Simulation summary

Q: What does r²SCAN give for W substituting for Ti in amorphous Ti47N33O20 (unweighted average over sites) (remark: a learned potential made the glass)?
A: The Bader charge of W is 1.39 e, the Bader volume of W is 13.4 Å³, the magnetic moment of W is 0.0 μB and the distance from W to its nearest atom is 2.05 Å.

Task: estimate the RPBE on rescaled r2SCAN geometries result for an isolated [110] wire in vacuum, 0.73 nm in diameter, of Au (gold) (Fm-3m) (7 atoms/cell, 300 K, I ∥ wire axis) (remark: not checked against measurements).
Answer: ballistic conductance (Fermi level shifted by -0.2 eV) 4.99 G₀, ballistic conductance (Fermi level shifted by -0.1 eV) 5.00 G₀, ballistic conductance (Fermi level shifted by +0.1 eV) 5.51 G₀ and ballistic conductance (Fermi level shifted by +0.2 eV) 6.02 G₀